First-principles data

Ga2 Nb3 (P4/mbm, no. 127), (100) surface, film thickness 10.4 Å
functional: DFT-PBEsol
DOS within ~0.2 eV of E_F: 0.774 states/eV per atom

Si4 Ta1 Ti1 (Amm2, no. 38), (010) surface, film thickness 7.1 Å
functional: DFT-PBE
DOS within ~0.2 eV of E_F: 0.465 states/eV per atom

ditantalum pentoxide (Pmmn, no. 59), (010) surface, film thickness 13.0 Å
functional: DFT-PBEsol
ionization potential (IP): 5.63 eV

Cl2 I2 Mn1 Pb1 (P2/m, no. 10)
functional: PBE+D3(BJ)
remark: without LO-TO splitting
maximum zone-center phonon frequency (no LO-TO splitting): 199 cm^-1

B1 hafnium(IV) carbide, (001) surface, film thickness 4.6 Å
functional: DFT-PBE
work function φ: 2.76 eV
observed: HfC (Fm-3m): work function 3.4 eV

Lu3InAl4O12 (R3)
functional: DFT-PBEsol
cell volume per atom: 10.1 Å³ per atom

2H-aluminum monophosphide, (10-10) surface, film thickness 10.0 Å
functional: DFT-PBE
ionization potential (IP): 5.71 eV

In2 S1 Se1 (Cm, no. 8), two-dimensional (2D) nanosheet, 2L
functional: vdW-DF-cx
remark: doubtful
CBM depth below vacuum: 4.58 eV

Cd2Zn3S4Se (Cm)
functional: DFT-PBE
cell parameter a: 6.927 Å
b: 3.999 Å
c-axis length: 16.79 Å

Ge7 Si1 (P3m1, no. 156), neutral point defect V_Ge (site 3 of 7), Si-rich case, periodic cell with 32 atoms
functional: DFT (LDA)
remark: doubtful
formation enthalpy: 2.48 eV

Mo1 S1 Te1 (P3m1, no. 156), point defect Bi_S (site 2 of 4), with 25% bismuth
functional: rev-vdW-DF2
DOS within ~0.4 eV of E_F: 0.292 states/eV per atom

As1 Ga1 In1 N1 (Pmc2₁, no. 26)
functional: DFT-PBEsol
DOS within ~0.4 eV of E_F: 0.181 states/eV per atom
mixing enthalpy with respect to Pmc21 In₂NAs and Pmc21 Ga₂NAs: 68.79 meV atom⁻¹

Hf1 N3 Ti2 (P-3m1, no. 164), neutral point defect V_Ti, simulation box of 24 atoms
functional: DFT-PBE
DOS within ~0.4 eV of E_F: 0.332 states/eV per atom

Nb1 S2 Se2 W1 (P-6m2, no. 187), neutral point defect V_W, simulation box of 24 atoms
functional: r²SCAN+D3(BJ)
DOS within ~0.4 eV of E_F: 0.643 states/eV per atom

2H-gallium monophosphide, (10-10) surface, film thickness 6.7 Å
functional: DFT-PBE
average distance from each atom to its closest neighbor: 2.321 Å
film thickness t from the outermost nuclear positions: 4.952 Å
shortest interatomic distance: 2.280 Å

C40 VSi2 (P6222), (0001) surface, 4.2 Å film
functional: RPBE
work function φ: 4.06 eV
observed: VSi2 (P6222): work function 3.2 eV (298 K)